At the DFT (r2SCAN) level, an ordered substitutional alloy with Ga occupying 1/4 of the In sites in InP in #216 (electrically neutral P-43m cell of In$_{3}$GaP$_{4}$, tensile test along [111], fully relaxed apart from the imposed strain) shows a true tensile stress (at 13.2% tensile strain) of 12.2 GPa, a true tensile stress (at 14.1% tensile strain) of 12.3 GPa, a true tensile stress (at 14.6% tensile strain) of 12.3 GPa, a true tensile stress (at 14.8% tensile strain) of 11.9 GPa and a true tensile stress (at 15% tensile strain) of 11.7 GPa.

According to DFT (PBEsol), CoSi2 in Fm-3m (fluorite-type structure, in uniaxial strain normal to (111), lateral lattice held) (remark: past the first instability in r2SCAN) has a true tensile stress (at 27% tensile strain) of 33.1 GPa and a true tensile stress (at 30% tensile strain) of 27.4 GPa.

According to DFT (PBEsol), W in #229 (uniaxial deformation normal to the (110) planes, Poisson effect suppressed) has a true tensile stress (at 1.2% tensile strain) of 6.14 GPa, a true tensile stress (at 3% tensile strain) of 14.5 GPa, a true tensile stress (at 6% tensile strain) of 26.4 GPa, a true tensile stress (at 9% tensile strain) of 35.7 GPa, a true tensile stress (at 12% tensile strain) of 42.5 GPa and a true tensile stress (at 15% tensile strain) of 47.1 GPa.

At the DFT (PBEsol) level, C in Fd-3m (in tension along [110], other stresses relaxed) (remark: past the first instability in r2SCAN) shows a true tensile stress (at 20% tensile strain) of 117.9 GPa, a true tensile stress (at 22.5% tensile strain) of 120.6 GPa, a true tensile stress (at 25% tensile strain) of 120.9 GPa, a true tensile stress (at 27.5% tensile strain) of 119.5 GPa and a true tensile stress (at 30% tensile strain) of 116.1 GPa.

According to DFT (PBEsol), Ru in P63/mmc (in uniaxial strain normal to (0001), lateral lattice held) has a true tensile stress (at 1.2% tensile strain) of 8.04 GPa, a true tensile stress (at 3% tensile strain) of 18.7 GPa and a true tensile stress (at 6% tensile strain) of 33.3 GPa.

According to DFT (PBEsol), AlN in #186 (hexagonal wurtzite, uniaxial [2-1-10] tension superimposed on a constant hydrostatic tensile preload of 2 GPa, other stresses relaxed, stress and strain zeroed after preloading) has a true tensile stress (at 1% tensile strain) of 3.06 GPa, a true tensile stress (at 2.5% tensile strain) of 7.37 GPa, a true tensile stress (at 5% tensile strain) of 13.9 GPa, a true tensile stress (at 7.5% tensile strain) of 19.5 GPa, a true tensile stress (at 10% tensile strain) of 24.4 GPa and a true tensile stress (at 12.5% tensile strain) of 28.4 GPa.

According to DFT (PBEsol), GaAs in #216 (tensile loading in the [100] direction, uniaxial stress state) has a true tensile stress (at 1% tensile strain) of 0.79 GPa, a true tensile stress (at 2.5% tensile strain) of 2.04 GPa, a true tensile stress (at 5% tensile strain) of 4.18 GPa, a true tensile stress (at 7.5% tensile strain) of 6.37 GPa, a true tensile stress (at 10% tensile strain) of 8.56 GPa and a true tensile stress (at 12.5% tensile strain) of 10.6 GPa.

According to DFT (PBEsol), Ir in Fm-3m (under a constant hydrostatic tension of 2 GPa, in tension along [111], other stresses relaxed, stress and strain counted from the hydrostatic state) has a true tensile stress (at 1% tensile strain) of 6.46 GPa, a true tensile stress (at 2.5% tensile strain) of 15.2 GPa and a true tensile stress (at 5% tensile strain) of 27.6 GPa.

At the DFT (PBEsol) level, MoSi$_{2}$ in #139 (C11b phase, under uniaxial tensile stress along [001]) (remark: past the first instability in r2SCAN) shows a true tensile stress (at 10% tensile strain) of 30.3 GPa, a true tensile stress (at 12.5% tensile strain) of 33.6 GPa, a true tensile stress (at 15% tensile strain) of 35.5 GPa, a true tensile stress (at 17.5% tensile strain) of 36.4 GPa, a true tensile stress (at 20% tensile strain) of 36.2 GPa and a true tensile stress (at 22.5% tensile strain) of 35.4 GPa.

At the RPBE level, Al$_{2}$O$_{3}$ in #167 (corundum lattice, stretched along [10-1-1] with full lateral and shear relaxation) shows a true tensile stress (at 10% tensile strain) of 15.3 GPa, a true tensile stress (at 11.2% tensile strain) of 14.9 GPa and a true tensile stress (at 12.5% tensile strain) of 14.4 GPa.

At the DFT (r2SCAN) level, Mo in #229 (tensile axis [111], superimposed isotropic tension held at 2 GPa, remaining stresses relaxed, with the hydrostatically expanded crystal as the stress and strain reference) shows a true tensile stress (at 1% tensile strain) of 2.50 GPa, a true tensile stress (at 2.5% tensile strain) of 6.08 GPa, a true tensile stress (at 5% tensile strain) of 11.3 GPa, a true tensile stress (at 7.5% tensile strain) of 15.6 GPa, a true tensile stress (at 10% tensile strain) of 18.9 GPa and a true tensile stress (at 12.5% tensile strain) of 21.5 GPa.

According to DFT (PBEsol), Al in #225 (tensile loading in the [210] direction, uniaxial stress state) has a true tensile stress (at 1% tensile strain) of 0.79 GPa, a true tensile stress (at 2.5% tensile strain) of 1.88 GPa, a true tensile stress (at 5% tensile strain) of 3.47 GPa, a true tensile stress (at 7.5% tensile strain) of 4.58 GPa, a true tensile stress (at 10% tensile strain) of 5.24 GPa and a true tensile stress (at 12.5% tensile strain) of 5.51 GPa.

At the DFT (r2SCAN) level, TaN in #225 (tensile loading in the [111] direction, uniaxial stress state) (remark: in r2SCAN the structure is unstable, or nearly so, even before it's strained) shows a true tensile stress (at 30% tensile strain) of 70.6 GPa, a true tensile stress (at 32.5% tensile strain) of 77.9 GPa, a true tensile stress (at 35% tensile strain) of 84.7 GPa, a true tensile stress (at 37.5% tensile strain) of 90.7 GPa, a true tensile stress (at 40% tensile strain) of 95.7 GPa and a true tensile stress (at 42.5% tensile strain) of 99.6 GPa.

According to DFT (PBEsol), Al$_{2}$Au in #225 (CaF2-type, under uniaxial tensile stress along [110]) has a true tensile stress (at 1% tensile strain) of 1.17 GPa, a true tensile stress (at 2.5% tensile strain) of 3.19 GPa, a true tensile stress (at 5% tensile strain) of 6.69 GPa, a true tensile stress (at 7.5% tensile strain) of 10.0 GPa, a true tensile stress (at 10% tensile strain) of 12.6 GPa and a true tensile stress (at 12.5% tensile strain) of 13.9 GPa.

According to DFT (r2SCAN), TiSi$_{2}$ in #70 (C54 crystal, b axis shortest and c longest, stretched parallel to [001], all but the axial stress relaxed) (remark: past the first instability in r2SCAN) has a true tensile stress (at 10% tensile strain) of 25.6 GPa, a true tensile stress (at 12.5% tensile strain) of 27.8 GPa, a true tensile stress (at 15% tensile strain) of 29.2 GPa, a true tensile stress (at 17.5% tensile strain) of 30.5 GPa, a true tensile stress (at 20% tensile strain) of 31.2 GPa and a true tensile stress (at 22.5% tensile strain) of 31.2 GPa.

According to DFT (r2SCAN), Cu in #225 (tensile loading in the [111] direction, uniaxial stress state) has a true tensile stress (at 1% tensile strain) of 2.27 GPa, a true tensile stress (at 2.5% tensile strain) of 5.47 GPa, a true tensile stress (at 5% tensile strain) of 10.3 GPa, a true tensile stress (at 7.5% tensile strain) of 14.4 GPa and a true tensile stress (at 10% tensile strain) of 17.6 GPa.

According to RPBE, AlNi in #221 (uniaxial deformation normal to the (111) planes, Poisson effect suppressed) has a true tensile stress (at 1.2% tensile strain) of 3.33 GPa, a true tensile stress (at 3% tensile strain) of 7.66 GPa, a true tensile stress (at 6% tensile strain) of 13.4 GPa, a true tensile stress (at 9% tensile strain) of 17.5 GPa and a true tensile stress (at 12% tensile strain) of 20.3 GPa.

At the DFT (r2SCAN) level, an ordered substitutional alloy with C occupying 1/32 of the Si sites in Si in #227 (electrically neutral I-43m cell of Si$_{31}$C, tensile test along [111], fully relaxed apart from the imposed strain) shows a true tensile stress (at 1% tensile strain) of 2.00 GPa, a true tensile stress (at 2.5% tensile strain) of 4.90 GPa, a true tensile stress (at 5% tensile strain) of 9.41 GPa, a true tensile stress (at 7.5% tensile strain) of 13.4 GPa, a true tensile stress (at 10% tensile strain) of 16.7 GPa and a true tensile stress (at 12.5% tensile strain) of 19.2 GPa.

At the RPBE level, SiO$_{2}$ in #152 (trigonal α-quartz lattice, stretched along [10-10], other strains unconstrained) shows a true tensile stress (at 12.5% tensile strain) of 17.3 GPa, a true tensile stress (at 15% tensile strain) of 21.4 GPa, a true tensile stress (at 17.5% tensile strain) of 25.7 GPa, a true tensile stress (at 20% tensile strain) of 30.0 GPa, a true tensile stress (at 22.5% tensile strain) of 34.3 GPa and a true tensile stress (at 25% tensile strain) of 38.4 GPa.

At the DFT (PBEsol) level, BAs in #216 (tensile loading in the [111] direction, uniaxial stress state) shows a true tensile stress (at 1% tensile strain) of 3.25 GPa, a true tensile stress (at 2.5% tensile strain) of 7.87 GPa, a true tensile stress (at 5% tensile strain) of 14.7 GPa, a true tensile stress (at 7.5% tensile strain) of 20.4 GPa, a true tensile stress (at 10% tensile strain) of 24.9 GPa and a true tensile stress (at 12.5% tensile strain) of 27.9 GPa.

At the DFT (r2SCAN) level, SiC in #186 (4H, uniaxial tensile stress along [10-11]) shows a true tensile stress (at 15% tensile strain) of 49.8 GPa, a true tensile stress (at 17.5% tensile strain) of 53.1 GPa, a true tensile stress (at 19.1% tensile strain) of 53.4 GPa and a true tensile stress (at 20% tensile strain) of 53.1 GPa.

At the RPBE level, TiN in #225 (tensile loading in the [111] direction, uniaxial stress state) (remark: past the first instability in r2SCAN) shows a true tensile stress (at 47.5% tensile strain) of 94.2 GPa.

According to DFT (PBEsol), Rh in #225 (tensile axis [100], superimposed isotropic tension held at 2 GPa, remaining stresses relaxed, with the hydrostatically expanded crystal as the stress and strain reference) (remark: past the first instability in r2SCAN) has a true tensile stress (at 27.5% tensile strain) of 38.4 GPa, a true tensile stress (at 30% tensile strain) of 38.7 GPa, a true tensile stress (at 32.5% tensile strain) of 38.6 GPa, a true tensile stress (at 35% tensile strain) of 38.2 GPa and a true tensile stress (at 37.5% tensile strain) of 37.5 GPa.

According to RPBE, GaP in #216 (tensile loading in the [110] direction, uniaxial stress state) has a true tensile stress (at 1% tensile strain) of 1.24 GPa, a true tensile stress (at 2.5% tensile strain) of 2.97 GPa, a true tensile stress (at 5% tensile strain) of 5.56 GPa, a true tensile stress (at 7.5% tensile strain) of 7.74 GPa, a true tensile stress (at 10% tensile strain) of 9.59 GPa and a true tensile stress (at 12.5% tensile strain) of 11.1 GPa.

At the RPBE level, Ti in P63/mmc (in tension along [0001], other stresses relaxed) (remark: in r2SCAN the structure is unstable, or nearly so, even before it's strained; sensitive to the electronic smearing) shows a true tensile stress (at 1% tensile strain) of 1.42 GPa, a true tensile stress (at 2.5% tensile strain) of 3.45 GPa, a true tensile stress (at 5% tensile strain) of 6.64 GPa, a true tensile stress (at 7.5% tensile strain) of 9.65 GPa, a true tensile stress (at 10% tensile strain) of 12.0 GPa and a true tensile stress (at 12.5% tensile strain) of 13.5 GPa.

According to DFT (PBEsol), ZnO in #186 (B4 structure, tensile axis ∥ [2-1-10], uniaxial stress state) has a true tensile stress (at 1% tensile strain) of 1.11 GPa, a true tensile stress (at 2.5% tensile strain) of 2.85 GPa, a true tensile stress (at 5% tensile strain) of 5.62 GPa, a true tensile stress (at 7.5% tensile strain) of 8.33 GPa, a true tensile stress (at 10% tensile strain) of 11.0 GPa and a true tensile stress (at 12.5% tensile strain) of 13.3 GPa.

According to DFT (r2SCAN), HfO$_{2}$ in #14 (monoclinic baddeleyite phase, a < b < c, β = 100°, strained along the (010) normal, all other strain components zero) has a true tensile stress (at 9.8% tensile strain) of 24.1 GPa, a true tensile stress (at 10.5% tensile strain) of 23.2 GPa and a true tensile stress (at 12% tensile strain) of 21.1 GPa.

At the DFT (PBEsol) level, Ta in #229 (tensile loading in the [110] direction, uniaxial stress state) (remark: past the first instability in r2SCAN) shows a true tensile stress (at 40% tensile strain) of 35.1 GPa.

According to DFT (PBEsol), TiSrO$_{3}$ in #221 (cubic perovskite structure, in tension along [111], other stresses relaxed) (remark: in r2SCAN the structure is unstable, or nearly so, even before it's strained) has a true tensile stress (at 1% tensile strain) of 2.81 GPa, a true tensile stress (at 2.5% tensile strain) of 6.81 GPa, a true tensile stress (at 5% tensile strain) of 13.1 GPa, a true tensile stress (at 7.5% tensile strain) of 18.8 GPa, a true tensile stress (at 10% tensile strain) of 24.0 GPa and a true tensile stress (at 12.5% tensile strain) of 28.8 GPa.

According to rev-vdW-DF2, MoS2 in P63/mmc (2H polytype, in tension along [2-1-10], other stresses relaxed) (remark: the structure may change to another form before the highest stress) has a true tensile stress (at 16.9% tensile strain) of 16.2 GPa, a true tensile stress (at 17.2% tensile strain) of 16.3 GPa, a true tensile stress (at 17.5% tensile strain) of 16.2 GPa, a true tensile stress (at 17.8% tensile strain) of 16.3 GPa, a true tensile stress (at 18.1% tensile strain) of 16.4 GPa and a true tensile stress (at 18.4% tensile strain) of 16.5 GPa.

At the DFT (r2SCAN) level, GaN in #186 (wurtzite phase, tensile loading in the [2-1-10] direction under 8 GPa constant confining pressure, remaining stresses relaxed, stress and strain measured from the hydrostatically compressed state) shows a true tensile stress (at 15% tensile strain) of 33.8 GPa, a true tensile stress (at 17.5% tensile strain) of 36.7 GPa, a true tensile stress (at 20% tensile strain) of 38.6 GPa, a true tensile stress (at 22.5% tensile strain) of 39.1 GPa and a true tensile stress (at 23.8% tensile strain) of 38.3 GPa.

At the DFT (PBEsol) level, NbLiO$_{3}$ in #161 (structure type LiNbO$_{3}$, tensile axis ∥ [10-11], other σ$_{ij}$ = 0) (remark: the structure may change to another form before the highest stress; past the first instability in r2SCAN) shows a true tensile stress (at 18.8% tensile strain) of 11.6 GPa, a true tensile stress (at 20% tensile strain) of 11.6 GPa, a true tensile stress (at 22.5% tensile strain) of 11.4 GPa and a true tensile stress (at 25% tensile strain) of 10.3 GPa.